DFT results

GaAl3PSbAs2 (Pm) / PBEsol+D3 / harmonic average of the effective mass of holes over crystal directions: 0.248 m_e
InAlO3 (R3c) / PBE (remark: doubtful) / harmonic average of the effective mass of holes over crystal directions: 2.684 m_e
ordered YTa<sub>0.5</sub>Nb<sub>0.5</sub>O<sub>4</sub> (P1) / PBE / harmonic average of the effective mass of holes over crystal directions: 1.875 m_e / VRH shear modulus G: 75.43 GPa / VRH Young's modulus: 192.9 GPa / highest Gamma-point phonon wavenumber of the calculated cell: 746.9 1/cm / energy of mixing ΔE<sub>mix</sub> (reference states: YNbO<sub>4</sub> and YTaO<sub>4</sub>, both in space group P21): 0.770 meV atom⁻¹
ordered Hf<sub>0.4</sub>Zr<sub>0.2</sub>Ti<sub>0.4</sub>S<sub>2</sub> (C2), two-dimensional structure, 2 layers / PBE+D3(BJ) / harmonic average of the effective mass of holes over crystal directions: 0.217 m_e
bismuth telluroiodide (P6<sub>3</sub>mc), two-dimensional structure, 1 layer / r2SCAN+D3(BJ) / harmonic average of the effective mass of holes over crystal directions: 0.744 m_e
Ga<sub>2</sub>InB<sub>3</sub>N<sub>3</sub>P<sub>3</sub> (P31m) / r2SCAN / harmonic average of the effective mass of holes over crystal directions: 0.377 m_e / VRH shear modulus G: 109.6 GPa / VRH Young's modulus: 267.6 GPa / highest Gamma-point phonon wavenumber of the calculated cell: 874.0 1/cm / energy of mixing ΔE<sub>mix</sub> (reference states: InBNP and GaBNP, both in space group P3m1): -4.957 meV atom⁻¹
ordered In<sub>0.5</sub>Ga<sub>0.5</sub>S<sub>0.5</sub>Se<sub>0.5</sub> (R3m) / PBE+D3(BJ) / harmonic average of the effective mass of holes over crystal directions: 0.215 m_e / VRH shear modulus G: 16.98 GPa / VRH Young's modulus: 42.98 GPa / C<sub>11</sub>: 81.01 GPa / C<sub>12</sub>: 23.87 GPa
ordered W<sub>0.25</sub>Mo<sub>0.75</sub>S<sub>2</sub> (Pm) / PBE+D3(BJ) / harmonic average of the effective mass of holes over crystal directions: 0.673 m_e
ordered Cs<sub>0.5</sub>Rb<sub>1.5</sub>LiInCl<sub>6</sub> (R3m) / vdW-DF / harmonic average of the effective mass of holes over crystal directions: 1.874 m_e / energy of mixing ΔE<sub>mix</sub> (reference states: Cs<sub>2</sub>LiInCl<sub>6</sub> and Rb<sub>2</sub>LiInCl<sub>6</sub>, both in space group R-3m): 0.928 meV atom⁻¹
ordered SrHf<sub>0.5</sub>Ti<sub>0.5</sub>O<sub>3</sub> (I4/m) / PBE (remark: doubtful) / harmonic average of the effective mass of holes over crystal directions: 1.896 m_e
Al<sub>8</sub>In<sub>2</sub>ScYN<sub>12</sub> (Cm) / PBE / harmonic average of the effective mass of holes over crystal directions: 1.512 m_e / energy of mixing ΔE<sub>mix</sub> (reference states: ScInAl<sub>4</sub>N<sub>6</sub> and YInAl<sub>4</sub>N<sub>6</sub>, both in space group Cm): 3.992 meV atom⁻¹
Mg3ZnSi2O8 (P-3m1) / PBEsol (remark: doubtful) / harmonic average of the effective mass of holes over crystal directions: 1.876 m_e